{"compound": "Ti_Mg + V_Mg co-doped rocksalt MgO (2 and 2 per 16 f.u.)", "system": "stress-free C2/m structure, most stable ordering found, pseudocubic frame with a ≤ b ≤ c", "method": "PBEsol on r2SCAN+rVV10 geometries", "remark": "not checked against measurements", "⟨Z*aa⟩ of Mg [e]": 2.04, "mean magnesium dynamical effective charge along the b axis [e]": 2.02, "avg. Mg Born effective charge (BEC, cc component) [e]": 2.01, "⟨Z*aa⟩ of Ti [e]": 4.79, "mean titanium dynamical effective charge along the b axis [e]": 4.67, "avg. Ti Born effective charge (BEC, cc component) [e]": 4.42}